PBEsol+D3(BJ) run on GaInTeS in R3m (remark: doubtful: it includes the strain energy of another functional's geometry) finished: mixing energy relative to InGaS2 and InGaTe2 in the R3m structure = 92.16 meV per atom